Formula & Space group & System & Theory & Remark & Result \\
\hline
2H-MoS2 & P63/mmc & interstitial Pd, with the pure elements as reservoirs & rev-vdW-DF2 with HSE06 band edges & a lower state may be missing; not checked against measurements & formation energy with Fermi level in mid gap 1.22 eV; most stable charge with Fermi level in mid gap 0.00 e \\
C54 TiSi2 & Fddd & Ta on Ti's site & PBEsol & not checked against measurements & relaxation volume 1.3 Å³; slope of the formation energy with tensile biaxial strain in the (001) plane -24 meV/%; slope of the formation energy with tensile strain under uniaxial stress along [100] -14 meV/% \\
non-crystalline Ga-Zn oxide of metal composition Ga:Zn = 1:2 & - & Ga atom (bonded to 4 O; 3.36 Å from the defect) at an O vacancy holding two H (charge +2; as one H on metal and a hydroxyl; the missing O was bonded to 1 Ga and 3 Zn; nearest metals Ga at 1.9 Å, Zn at 1.9 Å, Zn at 2.1 Å, Zn at 2.8 Å and Zn at 3.3 Å) & LAK on r2SCAN geometries & such values missed their lab check; a learned potential made the glass & quadrupole coupling C_Q of ⁷¹Ga -7.9 MHz \\
gaseous HfCl(OiPr)3 & - & - & PBE0-D3(BJ) & - & dipole moment 4.06 D; HOMO energy -7.84 eV; calculated HOMO-LUMO gap 7.48 eV; zero-point energy 774.4 kJ/mol; standard entropy at 298 K 649 J/(mol K); harmonic wavenumber of the strongest infrared band 1203 cm-1 \\
beta-silicon nitride & P6$_3$/m & tin substitutional on silicon (Sn$_{\mathrm{Si}}$), spin magnetic moments of 1 and 0 μB in charge states -1 and -2, respectively & r2SCAN & one charge is never the lowest (negative U); it has rearranged away from the named sites & mass-weighted displacement ΔQ between the charge states (-1/-2) 15.51 amu^½ Å; largest displacement of an atom between the charge states (-1/-2) 1.38 Å \\
Si$_{0.5}$Ge$_{0.5}$(100)-2×1 passivated with one hydrogen atom per dimer atom & - & recoil ejection of H from the surface, momentum imparted along the outward normal to the topmost atom, H, held to the surface by 1 H-Ge bond, 1.22 nm² surface cell at 0 K & r2SCAN & on a coarse k-mesh that may miss the band edges & calculated band gap of the slab (before the kick) 1.71 eV \\
ordered Hf$_{0.5}$Zr$_{0.5}$O$_2$ & Pc & magnesium–hydrogen complex (Mg$_{\mathrm{Hf}}$–H$_{\mathrm{i}}$), polar orthorhombic phase, Hf and Zr in alternate (001) planes, charge -1, atom: Mg with 7 O at 2.06 to 2.43 Å, part of the defect & PBEsol ΔSCF on r2SCAN geometries & such values missed their lab check, which had only other elements; the frozen core may make Mg's shifts 10 to 20% too large & core-level Mg 2p binding-energy shift (relative to Mg on Hf's site at charge -2) 0.18 eV \\
gas-phase ion-pair formation e⁻ + BMe2(OtBu) → BMe(OtBu)⁺ + CH3⁻ + e⁻ & - & - & B2GP-PLYP-D3(BJ)//ωB97X-D3(BJ) & not checked against measurements & thermochemical threshold energy at 0 K 9.37 eV \\